Calculated properties

O interstitial defect in the vicinity of the monoclinic HfO₂(001)/a-SiO₂ interface, on the a-SiO₂ side, 5.4 Å from interface 2, bonds to Si: 2 at charge 0, 2 at charge -2
functional: HISS
remark: one site in one model; the defect moves or rebonds away from this site; not converged with the cell's size; the same calculation in HSE06 missed its lab check
defect level (0/-2) measured from the valence band edge of monoclinic HfO₂: 2.81 eV